compound	case	functional	result
second transition state of In-P bond breaking during aqueous etching of InP with HCl (modeled by the InCl<sub>2</sub>(H<sub>2</sub>O)-PH<sub>2</sub> cluster)	3 further explicit waters, etchant at 1 mol/L, its parts already together, a path on which the metal first binds the new group; at this point: H transfer	B3LYP-D4/C-PCM	In-P distance (bond to the leaving group) 2.531 Å; magnitude of the imaginary frequency 932 cm-1
the second intermediate in the aqueous oxidation of the In-P bond of In(OH)2(H2O)-PH2 (a cluster model of InP) by H2O2	3 further explicit waters, etchant at 1 mol/L, multistep oxidation; at this point: with the bond whole and no new group other than water on the metal after the oxidant has split	B3LYP-D4/C-PCM	In-P distance (bond to the leaving group) 2.557 Å
second transition state of water attack on the InP model cluster In(OH)<sub>2</sub>(H<sub>2</sub>O)-PH<sub>2</sub> in aqueous solution (In–P cleavage pathway)	2 further explicit waters, in pure water, hydrolysis; at this point: In-P breaks	B3LYP-D4/C-PCM	In-P distance (bond to the leaving group) 3.602 Å; magnitude of the imaginary frequency 57 cm-1
the intermediate in the aqueous cleavage of the In-P bond of In(OH)2(H2O)-PH2 (a cluster model of InP) by HBr	3 further explicit waters, etchant at 1 mol/L, its parts already together, a path on which the metal first binds the new group; at this point: with the bond whole and a new group other than water on the metal	B3LYP-D4/C-PCM	In-P distance (bond to the leaving group) 2.503 Å; In-Br distance (new bond) 2.587 Å; angle between the new bond and the bond to the leaving group 122 degrees
the first transition state in the aqueous cleavage of the In-P bond of In(OH)2(H2O)-PH2 (a cluster model of InP) by HCl	3 further explicit waters, etchant at 1 mol/L, its parts already together, a path on which the metal first binds the new group; at this point: In-Cl forms	B3LYP-D4/C-PCM	In-P distance (bond to the leaving group) 2.493 Å; magnitude of the imaginary frequency 53 cm-1; In-Cl distance (forming bond) 3.105 Å; angle between the forming bond and the bond to the leaving group 82 degrees
second transition state of In-P bond breaking during aqueous etching of InP with HBr (modeled by the InCl<sub>2</sub>(H<sub>2</sub>O)-PH<sub>2</sub> cluster)	3 further explicit waters, etchant at 1 mol/L, its parts already together, a path on which the metal first binds the new group; at this point: H transfer	B3LYP-D4/C-PCM	In-P distance (bond to the leaving group) 2.533 Å; magnitude of the imaginary frequency 964 cm-1
the first transition state in the aqueous cleavage of the In-P bond of InCl2(H2O)-PH2 (a cluster model of InP) by HBr	3 further explicit waters, etchant at 1 mol/L, its parts already together, a path on which the metal first binds the new group; at this point: In-Br forms	B3LYP-D4/C-PCM	In-P distance (bond to the leaving group) 2.503 Å; magnitude of the imaginary frequency 42 cm-1; In-Br distance (forming bond) 3.297 Å; angle between the forming bond and the bond to the leaving group 82 degrees
the fourth transition state in the aqueous oxidation of the In-P bond of In(OH)2(H2O)-PH2 (a cluster model of InP) by H2O2 with H3O⁺	3 further explicit waters, etchant at 1 mol/L, its parts already together, multistep oxidation; at this point: In-P breaks	B3LYP-D4/C-PCM	In-P distance (bond to the leaving group) 3.274 Å; magnitude of the imaginary frequency 81 cm-1
fifth intermediate in the aqueous oxidation of the In-P bond of In(OH)2(H2O)-PH2 (a cluster model of InP) by H2O2	3 further explicit waters, etchant at 1 mol/L, multistep oxidation; at this point: with the bond whole and a new group other than water on the metal after the oxidant has split	B3LYP-D4/C-PCM	In-P distance (bond to the leaving group) 2.600 Å
first intermediate in the aqueous oxidation of the In-P bond of In(OH)2(H2O)-PH2 (a cluster model of InP) by H2O2 with H3O⁺	3 further explicit waters, etchant at 1 mol/L, its parts already together, multistep oxidation; at this point: with the bond whole and no new group other than water on the metal after the oxidant has split	B3LYP-D4/C-PCM	In-P distance (bond to the leaving group) 2.600 Å